Simulation summary

r²SCAN run on orthorhombic Co₃Ni₅ [Pmm2], neutral nickel vacancy (site 2 of 5), Co-rich case, periodic cell with 32 atoms finished: formation energy = 1.46 eV